With vdW-DF, we obtain for TiVW₂N₂ in Imm2 a volume per atom of 12.0 A^3/atom.
With MEAM (force field), we obtain for L11 PtCu in R-3m (+1.5% biaxial strain in the (11-20) plane) (remark: without LO-TO splitting) a highest Γ-point phonon frequency of 156 1/cm.
Calculations on CsLiMgTe₂ in C2/m with MACE-MPA-0 (machine-learned potential) yield a shear modulus (VRH average) of 10.92 GPa, a polycrystalline Young's modulus (Hill) of 27.43 GPa, a Voigt-Reuss-Hill Poisson ratio ν_VRH of 0.255, a polycrystalline longitudinal sound velocity of 2.925 km/s, a polycrystalline transverse sound velocity of 1.676 km/s and a Θ_D (elastic) of 168.2 K.
Calculations on MgZn₅S₃Se₃ in P3m1 ((0001) plane strained biaxially by +2.4%) with DFT (r2SCAN) yield a lattice strain perpendicular to the (0001) planes of -1.471 %.
Calculations on CsKSe in P4₂/mmc with DFT (r2SCAN) yield an electron effective mass m* of 0.35 m0.
Calculations on NiPtAl2 in I-4m2 with DFT (r2SCAN) yield a calculated E_g of 0.00 eV.
With DFT (r2SCAN), we obtain for YLuBiO2 in I4mm a frequency of the lowest Γ-point optical mode (negative values denote imaginary frequencies) of 52.44 1/cm.
Calculations on MgHg₂Te₃ in I4̄m2 with r2SCAN+D3(BJ) yield a calculated E_g of 0.54 eV.